TiO2(B) (under biaxial strain of +1.5% in the (001) plane) was studied in GFN1-xTB (tight binding) (remark: doubtful), where its electron effective mass equals 2.65 m_e. Measurements on unstrained TiO2 (anatase, I41/amd) find an electron mass of 1 m_e (single crystal).
T2-MgAl2C2 [P-3m1, trigonal] (under biaxial strain of +1.2% in the (0001) plane) was studied in GLLB-SC, where its electron effective mass equals 0.39 m_e.
Within DFT-PBE, Mg2SnGeO6 [R3, rhombohedral] (under biaxial strain of -2% in the (11-20) plane) is found to have an electron effective mass of 0.32 m_e.
Within DFT-PBEsol, KBe2BO3F2 [R32, rhombohedral] is found to have an electron effective mass of 0.58 m_e.
Cd5ZnS5Se [P31m, trigonal] was studied in PBEsol+D3(BJ), where its electron effective mass equals 0.11 m_e.
Within DFT-PBE, Sc3GaN4 [R-3m] is found to have an electron effective mass of 0.35 m_e.
Within GFN1-xTB (tight binding), 27R-SiC [R3m] is found to have an electron effective mass of 0.57 m_e. Experiment gives SiC (α, P63mc) an electron mass of 0.6 m_e (averaged effective mass).
γ-Ca2SiO4 [Pnma, orthorhombic] (under biaxial strain of -1.5% in the (001) plane) was studied in DFT-PBEsol, where its electron effective mass equals 0.55 m_e.
Ga2AlBN4 [Cm, monoclinic] was studied in rVV10, where its electron effective mass equals 0.30 m_e.
Within revTPSS, PbSnZr2O6 [P4/mmm, tetragonal] (remark: doubtful) is found to have an electron effective mass of 0.25 m_e.
Within DFT-PBE, Ga6AlP7 [R3m, rhombohedral] (+3% [11-20] uniaxial strain, lateral dimensions fixed) is found to have an electron effective mass of 0.11 m_e.
Within TPSS, ScTaO4 [Pc] is found to have an electron effective mass of 1.24 m_e.
GaCl2 [Pnna, orthorhombic] ((001) in-plane biaxial strain of +3%, no out-of-plane cell relaxation) was studied in DFT-PBE, where its electron effective mass equals 1.17 m_e.
RbNaS [P4/nmm, tetragonal] was studied in PBEsol+D3(BJ), where its electron effective mass equals 0.27 m_e.
ScOBiS2 [P4/nmm, tetragonal] was studied in DFT-PBE (remark: doubtful: the k-points may have missed a band edge, or a crossing of bands), where its electron effective mass equals 0.22 m_e.
Within PBEsol+D3, gamma-Sn3N4 is found to have an electron effective mass of 0.08 m_e.
YGaAlN3 [P3m1, trigonal] was studied in DFT-PBE, where its electron effective mass equals 0.39 m_e.
Cs2Pb2Cl3Br3 [P-4m2, tetragonal] was studied in PBE+SOC, where its electron effective mass equals 0.12 m_e.
Within DFT-PBE, InGaAl2Sb4 [Pm] (-1.5% uniaxial strain along [001]) (remark: doubtful: the gap is so narrow that the bands may be inverted) is found to have an electron effective mass of 0.05 m_e.
Pb4SnS2Te3 [C2/m, monoclinic] was studied in DFT-r2SCAN (remark: doubtful: the gap is so narrow that the bands may be inverted), where its electron effective mass equals 0.15 m_e.
Cs2CuBiF6 [Fm-3m, cubic] was studied in DFT-r2SCAN, where its electron effective mass equals 0.87 m_e.
Y2Si2O7 [P21/m, monoclinic] was studied in DFT-PBE, where its electron effective mass equals 0.48 m_e.
Within GLLB-SC, Ga4B3P7 [Cm, monoclinic] (+3% [001] uniaxial strain, lateral dimensions fixed) is found to have an electron effective mass of 0.33 m_e.
GeBi3SbTe7 [P3m1, trigonal] (ε_[11-20] = +2.4%, uniaxial) was studied in rev-vdW-DF2 (remark: doubtful: the gap is so narrow that the bands may be inverted), where its electron effective mass equals 0.10 m_e.